Calculated properties

Within HSE06, In-site Al complexed with added H near the boundary between amorphous Al2O3 and the (001) face of bixbyite In2O3 (6.6 Å deep in bixbyite-phase In2O3, relative to interface 1) (remark: one site in one model; shallow levels aren't counted; its depth differs with its charge) is found to have an energetically favored charge state for a Fermi energy at the top of the bixbyite In2O3 valence band of 3 e and an energetically favoured charge state with the Fermi level at the CB edge of bixbyite-phase In2O3 of 1 e.